Simulation summary

Rb2ZnGeSe4 (I-42m, #121), S substituting for Se (S_Se), 1 out of 16 | DD-r2SCANH | calculated largest energy gap near the Fermi level 3.478 eV | calculated HOMO-LUMO gap 3.478 eV
TiNb2Mo3 (P4/mmm, #123), Hf substituting for Nb (Hf_Nb), 1 out of 8 | optB88-vdW | DOS within ~0.4 eV of E_F 1.108 states/eV per atom
H4MnO2Br2 (C2/m, #12), neutral interstitial Mn (Mn_i), 36-site supercell | HSE06 hybrid DFT (remark: not the ground state) | calculated largest energy gap near the Fermi level 3.936 eV | calculated HOMO-LUMO gap 3.936 eV | net magnetic moment of the simulation cell (spin only) 25 Bohr magnetons | maximum site-projected spin moment 4.572 Bohr magnetons
β-Cr2N (P-31m, #162), B substituting for N (B_N) (site 1 of 2), doped with 16.7% boron | HSE06 hybrid DFT | DOS within ~0.4 eV of E_F 0.665 states/eV per atom